MACE-MPA-0 (machine-learned potential) predicts that the (112̄0) face of AuSn₂Bi in R3m, #160 (t_film = 4.3 Å) has a surface energy of 0.3 J/m2.